Computed values

## ordered CdSn0.5Si0.5P2 (space group I-4)
PET-OMat-S (machine-learned potential) results
formation energy: -0.2 eV per atom

## Sc2NiAg intermetallic (space group Fm-3m)
r2SCAN meta-GGA results
formation energy: -0.3 eV per atom

## indium gold phosphide (In2Au3P5) (space group R3m)
MACE-MPA-0 (machine-learned potential) results
formation energy: 0.1 eV per atom

## ordered ZnSe0.5S0.25Te0.25 (space group Pm)
PET-OMat-S (machine-learned potential) results
formation energy: -0.6 eV per atom

## calcium magnesium germanide (CaMgGe) (space group F-43m)
r2SCAN meta-GGA results
formation energy: -0.6 eV per atom

## MgSnTe2 (space group R-3m)
DFT (PBEsol) results
formation energy: -0.5 eV per atom

## Pd3AuSn2 intermetallic (space group P-3m1)
DFT-LDA results
formation energy: -0.4 eV per atom

## Al2PAsO8 (space group Cmmm)
SevenNet-l3i5 (machine-learned potential) results
formation energy: -2.1 eV per atom

## ordered Hf0.5Ti1.5NbN3 (space group P312)
MACE-MPA-0 (machine-learned potential) results
formation energy: -1.3 eV per atom

## beryllium zinc telluride (BeZnTe2) (space group Cm)
DFT-LDA results
remark: doubtful: it includes the strain energy of another functional's geometry
formation energy: -0.4 eV per atom

## L21 AlCu2Ti
RPA@r2SCAN results
remark: doubtful: it includes the strain energy of another functional's geometry
formation energy: -0.3 eV per atom

## Ba2CrNbO6 (space group Fm-3m)
DFT-LDA results
remark: not the ground state; doubtful: it includes the strain energy of another functional's geometry
formation energy: -3.2 eV per atom

## ordered Sc0.2Al0.8N (space group I4/m)
PET-MAD-S 1.6 (machine-learned potential) results
formation energy: -1.6 eV per atom

## Zr2CuAl2 intermetallic (space group P4/mbm)
DFT-LDA results
remark: doubtful: it includes the strain energy of another functional's geometry
formation energy: -0.4 eV per atom

## Ta3In3Al2 intermetallic (space group P-62m)
HSE06 hybrid DFT results
formation energy: 0.1 eV per atom

## hafnium vanadium germanide (HfVGe4) (space group C2/m)
DFT-LDA results
formation energy: -0.3 eV per atom

## AgScGa intermetallic (space group P63/mmc)
PET-OMat-S (machine-learned potential) results
formation energy: -0.4 eV per atom

## barium silver arsenide (BaAg4As2) (space group R-3m)
HSE06 hybrid DFT results
formation energy: -0.4 eV per atom

## Au4Ag (space group I4/mmm)
r2SCAN+D4+SOC results
formation energy: 0.0 eV per atom

## TaScN2O (space group Ima2)
DFT (PBEsol) results
formation energy: -1.9 eV per atom

## Pb2SiGe3 (space group P3m1)
r2SCAN meta-GGA results
formation energy: 0.3 eV per atom

## TaVSn intermetallic (space group Imma)
optPBE-vdW results
formation energy: 0.2 eV per atom

## TaSeS (space group P2/m)
DFT (PBEsol) results
remark: doubtful: it includes the strain energy of another functional's geometry
formation energy: -1.0 eV per atom

## ordered Cd0.2Mg0.8S0.4Se0.6 (space group R3m)
DFT (PBEsol) results
formation energy: -1.1 eV per atom